Calculated properties

revPBE gives a 2D sheet of ZrPtS₄ (+1.6% uniaxial strain along the shortest lattice vector) a calculated band gap of 0.78 eV.
rev-vdW-DF2 gives WReS₄ (P6̄m2) a lattice constant a of 3.181 Å, a lattice constant c of 12.21 Å, a density of 7.736 g/cm³, a mean distance to the nearest neighbour of 2.411 Å, a shortest distance from W to its first shell of neighbours of 2.420 Å and a longest distance from W to its first shell of neighbours of 2.420 Å.
rigid-ion Morse (force field) predicts that Ba2ZrTiO6 (P4/mmm) (-2.4% biaxial strain in the (001) plane) has a volume of 13.3 Å³ per atom.
DFT-LDA gives Sn (Fmmm) (remark: doubtful: it includes the strain energy of another functional's geometry) an energy relative to the Pm-3m structure of 13.42 meV/atom.
DFT (PBEsol) gives fluorite-type PtAl₂ (Fm3̄m) (lattice fixed to that of PtGa₂) a density of states within about 0.2 eV of the Fermi level of 0.394 states/eV per atom and a mean Fermi velocity of 9.927 10⁵ m/s.
DFT (PBEsol) predicts that HfTa₃O₈ (Pmmm) (-3% uniaxial deformation along [010]) has a longest distance from O to its first shell of neighbours of 2.092 Å and a mean transverse strain of 0.839 %.
SevenNet-l3i5 (machine-learned potential) gives KLaIrO4 (I4mm) a bulk modulus of 122 GPa.
r2SCAN meta-GGA gives Pb₂TiVS₆ (Pmm2) a net magnetic moment of 0.10 μB per atom.
DFT-LDA gives B32 LiZn (remark: without LO-TO splitting) a highest zone-center phonon frequency of 473 cm⁻¹.
DFT (PBEsol) predicts that ordered Ge₀.₂₅Si₀.₇₅ (P4̄m2) (lattice fixed to that of SnSi₃) has a mean distance to the nearest neighbour of 2.462 Å and a mean distance from the Ge site to its 4 nearest neighbours of 2.489 Å.
HSE06 hybrid DFT gives a 2D sheet of Cd₂AsI (remark: doubtful) an ionization potential of 4.78 eV.
PET-OMat-S (machine-learned potential) gives ScMn₆Sn₃Si₃ (P6̄m2) a shear modulus (Hill average) of 77.05 GPa, a Young's modulus (Hill average) of 188.6 GPa, an elastic constant C11 of 227.0 GPa, an elastic constant C12 of 69.09 GPa, an elastic constant C13 of 57.75 GPa and an elastic constant C33 of 204.0 GPa.
DFT (PBE) predicts that ZnV₂O₆ (C2) (remark: doubtful: this method may have relaxed the cell to another structure than the given one) has a shortest distance from Zn to its first shell of neighbours of 1.947 Å and a longest distance from Zn to its first shell of neighbours of 1.964 Å.
DFT (PBEsol) predicts that PdTeSe (P2₁/c) (-0.8% uniaxial deformation along [001]) (remark: doubtful: this method may have relaxed the cell to another structure than the given one) has a volume of 22.0 Å³ per atom.
SCAN gives VSnS₄ (Cmmm) (remark: doubtful: it includes the strain energy of another functional's geometry) a formation energy of -0.57 eV per atom.
DFT (PBEsol) predicts that Pb2ZrHfO6 (P4/mmm) (remark: doubtful) has a hole mass (harmonic mean over directions) of 1.587 m_e.